According to DFT-r2SCAN, EuNbO₄ (space group C2/c) has a volume per atom of 13 Å^3/atom. According to r2SCAN+rVV10, CsSnI3 (space group Pnma) has a net spin moment of 0.0 μB per atom. At the DFT-r2SCAN level, Co2P (space group Pnma) shows a theoretical density of 7.78 g/cm^3, an E_compound − E_competing phases of 56 meV per atom, an atomisation energy per atom of 4.68 eV per atom and a D(E_F) of 0.33 per eV per atom. In experiments on it, the density is 7.55 g/cm³ (theoretical density). At the DFT-r2SCAN level, CrNiB (space group Pnma) shows a theoretical density of 7.15 g/cm^3, an E_compound − E_competing phases of 0 meV per atom, an atomisation energy per atom of 5.07 eV per atom and a D(E_F) of 0.16 per eV per atom.